Simulation summary

r2SCAN run on Ba3In4O9 (R32) finished: depth of the self-trapped hole's level = 1.48 eV, hole self-trapping energy = 0.64 eV
r2SCAN run on Cu3Co2IrO6 (C2/m) finished: magnetic moment = 0.00 μB/atom
r2SCAN+rVV10 run on Cr2ZrTe4 (P-3m1) finished: shear modulus = 25 GPa, Young's modulus = 62 GPa
r2SCAN run on cadmium orthosilicate (Cd2SiO4) (Fddd), (111) surface finished: surface energy = 0.82 J/m2
HSE06 run on RbHf2N3 (P-3m1) finished: calculated band gap = 2.57 eV
r2SCAN run on Pd3Pt3Pb2Si (P-62m) finished: bulk modulus = 142 GPa
the study of doping limits (r2SCAN, against HSE06's band edges) run on Zn2PN3 (Cmc21) finished: n-type doping limit below the conduction-band bottom = 0.74 eV, p-type doping limit above the valence-band top = 0.47 eV, lower doping limit = 0.47 eV
r2SCAN run on KTi6O4N4 (P21/m) finished: volume = 11.6 Å³/atom